Computed values

Ta₂ZrBa₃O₉ [P4/mmm, no. 123], neutral Ba vacancy (V_{Ba}) (site 1 of 2), cell size N_atoms = 30 | WC | D(E) averaged from about 0.4 eV below to about 0.4 eV above E_F: 0.169 states/eV per atom
Mo₃Nb₂Ta [Cmm2, no. 35] | SCAN+rVV10 | D(E) averaged from about 0.4 eV below to about 0.4 eV above E_F: 0.702 states/eV per atom
Pt₂PdSb₂ [R3̄m, no. 166], substitutional Si on the Sb site (Si_{Sb}), sublattice concentration 1/14 | DFT-PBEsol | D(E) averaged from about 0.4 eV below to about 0.4 eV above E_F: 0.385 states/eV per atom
KB₆ [Pm3̄m, no. 221], substitutional S on the B site (S_{B}), sublattice concentration 1/24 | DFT-PBEsol | D(E) averaged from about 0.4 eV below to about 0.4 eV above E_F: 0.116 states/eV per atom
Nb2AlC MAX phase [P63/mmc], Fe substituting for Al, 12.5% Fe | DFT (r2SCAN) | D(E) averaged from about 0.4 eV below to about 0.4 eV above E_F: 0.378 states/eV per atom | spin polarization ratio near the Fermi energy: 0.45 % | maximum atom-resolved spin moment: 3.229 μ_B
Hf₄S₅Te₃ [Pm, no. 6] | rev-vdW-DF2 | D(E) averaged from about 0.4 eV below to about 0.4 eV above E_F: 0.144 states/eV per atom
Mg₄Co [Pm3̄m, no. 221] | DFT-PBEsol | D(E) averaged from about 0.4 eV below to about 0.4 eV above E_F: 0.580 states/eV per atom | G_Hill: 14.05 GPa | E_Hill: 38.13 GPa | second-order elastic constant C11: 110.4 GPa | second-order elastic constant C12: 11.23 GPa | second-order elastic constant C44: 3.79 GPa
Rh₂LaP₂ [Cmme, no. 67], substitutional Hf on the La site (Hf_{La}), sublattice concentration 1/6 | r²SCAN+SOC | D(E) averaged from about 0.4 eV below to about 0.4 eV above E_F: 0.478 states/eV per atom